Computed values

r2SCAN predicts that SrTiPt₂Zn in I4̄m2, no. 119 has a modulus of the titanium nuclear quadrupole coupling e²Qq/h of 4.15 MHz, a highest nuclear quadrupole resonance frequency of titanium of 0.890 MHz, a V_zz at the Zn nucleus of 2.62 ×10²¹ V/m², an asymmetry parameter of the electric field gradient at Zn of 0.00, a modulus of the zinc nuclear quadrupole coupling e²Qq/h of 7.73 MHz and a highest nuclear quadrupole resonance frequency of zinc of 2.32 MHz.